PBEsol predicts that the (112̄0) face of CdMnTe₂ (space group P3̄m1) (6.2 Å thick film) has an electron work function of 4.80 eV.
r2SCAN predicts that the (100) surface of Ag2NiSn (space group P4/nmm) (8.4 Å film) has an electron work function of 4.41 eV.